Computed values

r2SCAN meta-GGA run on tetragonal As4CuLa2Pd3 (space group P-4m2, no. 115) finished: average volume of lanthanum atoms by Bader partitioning = 21.8 Å^3, average volume of palladium atoms by Bader partitioning = 18.8 Å^3, average volume of copper atoms by Bader partitioning = 14.4 Å^3, average volume of arsenic atoms by Bader partitioning = 20.1 Å^3
HSE06 hybrid DFT run on orthorhombic BCCo2La (space group Cmcm, no. 63) finished: calculated bandgap = 0.00 eV
r2SCAN meta-GGA run on hexagonal CaCo2Ga (space group P63/mmc, no. 194) finished: average Bader charge of Ca = 1.38 e, average Bader charge of Co = -0.54 e, average Bader charge of Ga = -0.31 e
r2SCAN+rVV10 run on tetragonal AuBi2Y (space group I4/mmm, no. 139) finished: ratio of absorption cross-section to particle volume for a small sphere suspended in water at wavelengths of 400 to 700 nm = 12 μm²/μm³, ratio of absorption cross-section to particle volume for a small sphere suspended in water at wavelengths of 700 to 1350 nm = 3.3 μm²/μm³
r2SCAN shifted to the HSE06 gap run on trigonal O14Rb3V5 (space group P31m, no. 157) finished: photon energy hν at the 1 per micron onset of direct absorption = 3.58 eV, calculated blueshift of the absorption onset from the bandgap = 0.08 eV, photon energy hν at the 10 per micron onset of direct absorption = 3.69 eV, α_direct at λ = 589 nm = 0.00 per μm, η_max of an ideal 0.5 μm thick solar cell (direct transitions only) = 0.9 %
r2SCAN+rVV10 run on monoclinic AsBiLa4Te2 (space group P2/m, no. 10) finished: ΔE_f = -1.73 eV/atom
HSE06 hybrid DFT run on monoclinic Mn3O8Pa (space group C2/m, no. 12) finished: calculated bandgap = 0.00 eV
r2SCAN+rVV10 run on rhombohedral AuNa3Te2 (space group R-3c, no. 167) finished: average electron effective mass = 0.31 m₀